r²SCAN+rVV10 predicts that a free-standing (-111) slab of monoclinic (P21/c) ZrO2 with 6 cation layers (2×1, bare, 2 La for Zr and 1 O vacancy per cell (89 Å²), dopants in the cation layer just beneath the outermost one) (remark: not checked against measurements; the k-mesh can miss a band edge) has a depth of the valence band maximum below the vacuum level of the face near the dopants of 6.65 eV, an ionization energy at the surface far from the dopants of 6.82 eV, an electron affinity (EA) at the face closest to the dopants of 2.99 eV, a depth of the conduction band minimum below the vacuum level of the far face of 3.16 eV and a computed band gap Eg (counting any surface states) of 3.66 eV. r²SCAN gives an O atom (bonded to 1 In and 2 Ga; 2.98 Å from the defect) at an O vacancy (charge 0; the missing O was bonded to 2 In and 2 Ga; nearest metals In at 1.9 Å, Ga at 1.9 Å, Ga at 2.4 Å, In at 2.4 Å and In at 3.6 Å) in amorphous mixed oxide of indium, gallium and zinc in the atomic proportions 2:3:1 (remark: not checked against measurements; a learned potential made the glass; with the core hole its sign may differ) an initial-state O 1s core-level binding energy shift relative to the O average in the defect-free film of 0.04 eV and a change in the atom's initial-state O 1s binding energy on introducing the defect of -0.15 eV. LAK on r²SCAN geometries gives an O atom (bonded to 1 In, 1 Ga and 1 Zn; 2.64 Å from the defect) at an O vacancy holding one H (charge +1; as H on metal; the missing O was bonded to 1 In and 2 Ga; nearest metals Ga at 1.9 Å, In at 2.1 Å, Ga at 2.4 Å, Zn at 2.8 Å and In at 3.6 Å) in amorphous mixed oxide of indium, gallium and zinc in the atomic proportions 1:2:1 (remark: such values missed their lab check; a learned potential made the glass) an electric quadrupole coupling constant C_Q of the O-17 nucleus of 2.45 MHz. r²SCAN on r²SCAN+rVV10 geometries gives the reaction Si-Si + HCl → Si-Cl + H-Si of one molecule with one Si-Si bond in silicon-rich hydrogenated amorphous silicon nitride (SiN:H) with 13% H (modelled as Si52N56H16) (at one 2.41 Å bond picked as typical, with the attacked Si bonded to 1 H, 2 N and 1 Si, and the leaving Si to 3 N and 1 Si at angles of 107°, 110° and 111° to the bond) (remark: barely checked against measurements; the glass is a bond-switching model; other bonds change too; probably about 0.2 eV too low, to judge by coupled cluster on molecules) a relative TS energy ΔETS (w.r.t. the gas-phase reactant and guest-free glass) of 2.61 eV and a barrier height from the molecule's lowest-energy configuration adjacent to the bond of 0.71 eV. PBEsol on r²SCAN+rVV10 geometries predicts that a (001)-oriented ferroelectric PbZr0.5Ti0.5O3 film (P4mm) sandwiched between short-circuited cobalt-terminated CoAl(001) electrodes (17 cation planes thick, ending in (Zr,Ti)O2, ordered alloy, CsCl-type CoAl strained to fit the film, abrupt single-domain model) (remark: the same calculation in r2SCAN+rVV10 missed its lab check; sensitive to spin; a band edge is near the Fermi level in r2SCAN+rVV10, so carriers may spill into the film; includes any change in the interface's bonding) has a change in electron Schottky barrier height on polarization reversal (P away from minus toward the electrode) of 1.13 eV. PW6B95-D3(BJ)//ωB97X-D3(BJ) predicts that the gas-phase adduct of Ru(CH2CHCHCH2)(CO)2 with CH3OH preceding oxidative addition to form RuH(CH2CHCHCH2)(CH3O)(CO)2 (2S+1 = 1) (remark: not checked against measurements) has a H_rel (298 K, separated reactants as zero) of -57.3 kJ mol⁻¹. r²SCAN ΔSCF gives a nearest-neighbor Ga(Zr)–Y(Zr) pair in monoclinic ZrO2 (charge -2, atom: Y with 7 O at 2.17 to 2.41 Å, part of the defect) (remark: such values missed their lab check, which had only other elements) an Y 3d core-level binding energy shift relative to substitutional Y on the Zr site in charge state -1 of 0.03 eV, an initial-state contribution to the Y 3d core-level shift relative to substitutional Y on the Zr site in charge state -1 of 0.05 eV and a core-hole screening contribution to the Y 3d binding-energy shift with respect to substitutional Y_Zr with charge -1 of -0.02 eV. HSE06 gives a nearest-neighbor Cd(Ga)–Si(Ga) pair in GaN (charge +1, spin 1/2, about C1 symmetry, nucleus: Ga with 4 N at 1.93 to 1.97 Å, 5.16 Å from the atom with the most spin) (remark: the isotropic part lacks core polarization) a smallest-magnitude principal value of the ⁶⁹Ga hyperfine tensor of -13.1 MHz, a gallium-69 hyperfine parameter along the principal axis of second-strongest coupling of -20.5 MHz and a ⁶⁹Ga A-tensor eigenvalue of largest magnitude of -20.7 MHz. PBEsol ΔSCF on r²SCAN+rVV10 geometries gives a C atom (in C11H24N3Zr; bonded to 3 H and N; one of 6 alike) of reacted ZrCp(NMe2)3 (turned into C11H24N3Zr (with H from the slab, on O)) on amorphous Al2O3 with 7.2 OH per nm² (coverage 0.45 per nm²) (remark: not checked against measurements; one small patch, and a learned potential made the glass; the surface is metastable, as it has a lower form; other products may be lower) a shift in C 1s binding energy from that of C bonded to 3 H and N in tris(dimethylamido)cyclopentadienylzirconium vapour of -0.07 eV. r²SCAN predicts that polar o-Hf0.5Zr0.5O2 co-doped on the cation sublattice with Sr (3.12%) and W (3.12%) (σ = 0, Hf15Zr15SrWO64 SQS (one configuration), monodomain, direction 1 = longest axis, direction 3 = +P defined from the fluorite structure) (remark: not checked against measurements) has a d33 of -2.1 pm/V, a d31 of -7.8 pm/V, a d32 of -1.8 pm/V, a d15 of -5.3 pm/V, a d24 of 7.8 pm/V and a film piezoelectric modulus d33,f under substrate clamping, along c of -4.53 pm/V. LAK ΔSCF on r²SCAN geometries gives an O atom (neighbours Ga at 1.84 Å (which has 4 O), In at 2.11 Å (6 O), In at 2.14 Å (5 O); 2.73 Å from the defect) at an O vacancy (charge 0; the missing O was bonded to 1 In and 2 Ga; nearest metals In at 1.7 Å, Ga at 1.8 Å, Ga at 2.6 Å, Ga at 3.1 Å and In at 3.8 Å) in amorphous mixed oxide of indium, gallium and zinc in the atomic proportions 3:2:1 (remark: not checked against measurements; a learned potential made the glass) a XPS chemical shift ΔEb of the O 1s level relative to its mean in the defect-free film of 0.02 eV. r²SCAN gives hexagonal ZnO in P63mc (wurtzite-type, equal biaxial tensile strain parallel to (10-10), out-of-plane lattice parameter optimized) an εzz at εxx = εyy = 0.8% of -0.9 %, an εzz at εxx = εyy = 2% of -2.3 %, an εzz at εxx = εyy = 4% of -4.4 %, an εzz at εxx = εyy = 6% of -6.5 %, an εzz at εxx = εyy = 8% of -8.4 % and an εzz at εxx = εyy = 10% of -10.2 %. PBEsol ΔSCF on r²SCAN+rVV10 geometries predicts that a C atom (bonded to 3 H and C; one of 8 alike) of intact adsorbed Hf(NEt2)4 on Ru(0001)-(2×2) with 0.25 ML of O in hcp sites (surface concentration Γ = 0.57 nm⁻²) (remark: its lab check passed, but had no case like this; the hole is probably overscreened in this small cell; a charge-transfer final state, so the main line may lie higher) has a C 1s core-level binding energy relative to EF (calibrated against one experimental peak) of 285.04 eV. LDA on r²SCAN+rVV10 geometries gives a free-standing (210) film of 8 cation layers cut from antipolar orthorhombic (Pbca) HfO2 (indexed on a 10.0 × 5.2 × 5.0 Å cell, with 3 H2O taken up on each face per 73 Å² cell) (remark: not checked against measurements; sensitive to the arrangement of H) an absolute difference in E_vac between the top and bottom surfaces of 0.01 eV. r²SCAN predicts that an extra Sb atom in amorphous Ru70Ta30 (relaxed from the largest voids, mean over sites) (remark: not checked against measurements; a learned potential made the glass) has a dissolution energy relative to bulk Sb of 0.40 eV. rev-vdW-DF2 predicts that the band of the O-H stretch of hydrogen-bonded OH bonded to two Zn (one mode per cell) at the reacting site before the step O-H* + O-WF5* → (O)2WF4* + HF (earlier: WF6 binds at O-H and loses F as HF) on OH-terminated amorphous InGaZnO4 (6.9 OH nm⁻²) (computational cell 1.2 nm² in area) (remark: not checked against measurements; one small patch, and a learned potential made the glass) has an IR intensity per cell from the dynamic dipole normal to the surface of 66 km/mol. harmonic transition-state theory on RPBE//rev-vdW-DF2 predicts that the reaction Al(C2H5)Cl2* → Al(C2H5)Cl* + Cl* on Al-terminated D023-ZrAl3(110) has a lg(k_fwd/s⁻¹) at 200 °C of 11.9, a lg(k_fwd/s⁻¹) at 300 °C of 12.1, a lg(k_fwd/s⁻¹) at 400 °C of 12.2, a log10 of the backward rate constant in site⁻¹ s⁻¹ at 300 °C and unit coverages of 10.6 and a log10 of the reaction probability per incident gas molecule at 300 °C of 0.0. r²SCAN + harmonic transition-state theory predicts that interstitial argon diffusion in orthorhombic TiSi2 in Cmcm (Ar kicks out Si and occupies its site en route, parallel to [001], the direction of fastest transport) (remark: not checked against measurements; the lowest interstitial has a host atom off its site, which may take a high barrier to reach; the small cell strains the interstitial, raising its energy; the small cell strains the saddle, raising its energy; the barrier within one plane is at rougher settings; one saddle of the network is mostly a move of host atoms, with an assumed prefactor; one hop wasn't confirmed by a DFT saddle, so a barrier may be higher; a lower path may have been missed; most of the impurity would be trapped at vacancies, so a measured diffusivity would be lower; reaching this path from the most stable site may cost more) has a log₁₀ D (D in m²/s) at 100 °C of -19.0, a log₁₀ D (D in m²/s) at 400 °C of -13.7, a log₁₀ D (D in m²/s) at 800 °C of -11.2, an apparent activation energy of the diffusion coefficient at 400 °C of 0.88 eV and a log₁₀[D₀/(m² s⁻¹)] at 400 °C of -7.1. rev-vdW-DF2 predicts that one Zr atom filling a single Nb vacancy 0.7 Å beneath the Si-terminated (10-12) facet of NbSi2 (remark: this method missed its lab check on pure metals) has a Zr-for-Nb substitution energy vs. solid zirconium and niobium of -0.20 eV and a segregation energy ΔE_seg referenced to a like site 4.1 Å beneath the surface (negative values favour this site) of -0.33 eV. RPBE//r²SCAN+rVV10 predicts that the etch step *Zr + *NH2 + HF(g) → *Zr-F + NH3(g) (HF turning NH2 into NH3; once the site has reacted with 2 HF) on clean (100) surface of ZrN (periodic surface cell, 1.36 nm² in area) (remark: not checked against measurements; a better way to the gas may need less; its electronic state is in doubt) has an overall activation barrier including product desorption (maximum energy increase from any state to a subsequent one) of 1.05 eV. r²SCAN predicts that a Ge dangling bond (backed by three O) with added H near the interface of GeO2 on Ge(111) (5.9 Å into the amorphous GeO2 from interface 2) (remark: one site in one model; its depth differs with its charge; a lower structure may be missing; not checked against measurements) has a passivation energy relative to H2 molecules (negative if exothermic) with the Fermi level at Ge midgap of -1.28 eV. r²SCAN with half a core hole gives an O atom (of a hydroxyl; neighbours Ga at 1.87 Å (which has 4 O), In at 2.17 Å (6 O); H at 1.016 Å; 1.02 Å from the defect) at interstitial H (charge +1; as a hydroxyl; nearest metals Ga at 2.3 Å, In at 2.5 Å, Ga at 2.7 Å, Ga at 2.8 Å and In at 3.1 Å) in a-InGaO (In:Ga = 1:2) (remark: such values missed their lab check; a learned potential made the glass) an O K-edge XANES onset shift (same atom, with defect minus without) of 1.77 eV and a shift of the intensity-weighted mean energy of the O K-edge absorption vs. the same atom with the defect absent of 1.38 eV. r²SCAN with semicore states predicts that an O atom (bonded to 1 In and 2 Ga at 1.81 to 2.10 Å) in a-InGaO (In:Ga = 1:5) (undefected host, quenched structure no. 7) (remark: such values missed their lab check; a learned potential made the glass) has an electric quadrupole coupling constant C_Q of the O-17 nucleus of 4.96 MHz. r²SCAN ΔSCF on r²SCAN+rVV10 geometries predicts that a Cl atom (in Cl4Si2; bonded to Si, and to Si of the surface; Cl-Si 2.22 Å, Cl-surface Si 2.33 Å) of reacted Si2Cl6 (split into Cl4Si2 (on N and Si) and 2 × Cl (on Si)) on bare β-Si3N4 (0001) surface (surface concentration Γ = 0.67 nm⁻²) (remark: its lab check passed, but had no case like this; the surface is metastable, as it has a lower form; other products may be lower) has a Cl 2p3/2 binding energy (referenced to the vacuum level of the adsorbate-free surface, calibrated to one measured line) of 206.05 eV. r²SCAN+rVV10 gives the ligand transfer F* + AlCl(CH3)2 → CH3* + AlFCl(CH3), which hands CH3 to a top In atom (originally bonded to 3 O and 3 F; already with 2 CH3 in place of as many F; already 2.7 Å from its original site) on bixbyite-structure In2O3(111) fluorinated to 3.4 F per nm² (periodic surface cell, 1.78 nm² in area) (remark: this method missed its lab check on barriers; the barrier may be largely the molecule's release from another site; the reagent may bind far more strongly at the surface's O) an activation energy from the adsorbed state of 1.59 eV. harmonic transition-state theory on rev-vdW-DF2 gives the reaction AlI3* → AlI2* + I* on Al/Sc-terminated Al3Sc(111) precovered with 2.5 Me-amd per nm² (2.03 nm² cell, Me-amd: N,N'-dimethylacetamidinate) (remark: this method missed its lab check on clean surfaces' barriers; an adsorbed state may be short-lived; it may split as it lands; may be too fast, as any rise to the separated fragments isn't counted) a lg(k_fwd/s⁻¹) at 200 °C of 10.9, a lg(k_fwd/s⁻¹) at 300 °C of 11.2 and a lg(k_fwd/s⁻¹) at 400 °C of 11.4. rev-vdW-DF2 gives the reaction Si3H8* → SiH3SiH2* + SiH3* on Si-terminated MnP-type RhSi(011) (axes b < a < c) precovered with 4.4 CH2CHCH2 per nm² (slab area 1.58 × 10⁻¹⁴ cm² per cell) (remark: this method missed its lab check on clean surfaces' barriers; the layer rearranges into a higher form than its reference, and a lower one may exist; no saddle, and the path may rise further) a ΔE from the separately adsorbed products to the top of the proposed path of 4.08 eV. r²SCAN predicts that P(O) in tetragonal ZrSiO4 in I41/amd has a minimum P–O interatomic distance in charge state +1 of 1.74 Å, a displacement of P from the lattice site in charge state +1 of 0.75 Å, a minimum P–Si interatomic distance in charge state 0 of 2.05 Å, a displacement of P from the lattice site in charge state 0 of 0.34 Å, a minimum P–Si interatomic distance in charge state -1 of 2.00 Å and a displacement of P from the lattice site in charge state -1 of 0.49 Å. r²SCAN predicts that a free-standing (110) nanofilm (thickness 0.62 nm) of cubic CoSi in P213 (12-layer slab, both surfaces Si-terminated, cut 0.58 Å above the underlying Co/Si layer, ordered F overlayer at 3.7 atoms/nm² on the upper surface only) (remark: magnetic here, unlike the bulk, perhaps spuriously) has a relaxed interlayer spacing d_1,2 (layers numbered from the top) of 0.520 Å, a relaxed interlayer spacing d_2,3 (layers numbered from the top) of 0.622 Å and a relaxed interlayer spacing d_3,4 (layers numbered from the top) of 0.220 Å. HSE06 predicts that W on Hf's site next to interstitial H in HfZrO4 in Pc (polar orthorhombic phase, Hf and Zr in alternate (001) planes, charge +1, spin 1, about C1 symmetry, nucleus: W with 7 O at 2.03 to 2.21 Å and 1 H at 2.41 Å, part of the defect and with the most spin) (remark: transition-metal guests' couplings missed their lab check; much of the isotropic part may be the PAW potential's error; the PAW potential made test molecules' isotropic parts too large; the orbital term is left out, and may be large; the isotropic part lacks core polarization; in a test radical the isotropic part was over 25% off the all-electron value) has a ¹⁸³W A-tensor principal component with the smallest absolute value of -166 MHz, a ¹⁸³W A-tensor principal component with the second-largest absolute value of -193 MHz and a ¹⁸³W principal hyperfine coupling constant of largest magnitude of -197 MHz. optB88-vdW//rev-vdW-DF2 predicts that the reaction Ir(C2H4)2(acac)* → Ir(C2H4)(acac)* + C2H4* on Ir(211) precovered with 7.7 NH per nm² (1.82 nm² cell, acac: acetylacetonate) (remark: the same calculation in rev-vdW-DF2 missed its lab check on clean surfaces' barriers; the barrier may be far too high, as the path may not begin at the reactant's lowest pose) has a forward activation barrier from the adsorbed reactant of 0.65 eV. HSE06-D3(BJ)//r²SCAN+rVV10 gives the reaction O-V(C5H5)* + H2O → O-V(OH)* + CpH (co-reactant's ligand exchange; following O-H* + VCp2 → O-V(C5H5)* + CpH; the grafted V is bonded to one O and one OH of the surface) on α-cristobalite SiO2(101) surface with a single-silanol density of 4.9 nm⁻² (slab model with a 1.63 nm² lateral cell) (remark: not checked against measurements) a binding energy before reaction (negative if bound) of -0.83 eV, a ΔE_rxn from the separated reactants to the separated products of 0.98 eV, a reaction energy from separated reactants to separated products, best site found of 0.92 eV, a pre-desorption reaction energy, from separated reactants to adsorbed products of -0.02 eV and a desorption energy of the gaseous product of 1.00 eV.